DFT results

r²SCAN molecular dynamics gives the recoil ejection of Hf from the surface of m-HfO2(001), bare and reconstructed, then with O replaced by 2 Cl at 2.8 per nm² (Hf pushed directly away from the surface along its normal, 4 Hf-O and 2 Hf-Cl bonds holding it, 3.39 Å beneath the uppermost atom, 1.06 nm² cell at 0 K) (remark: not checked against measurements; may be off, as the trajectory didn't conserve energy well) an est. post-escape outward K.E. of HfCl2O (recoil energy 15.22 eV) of 0.13 eV.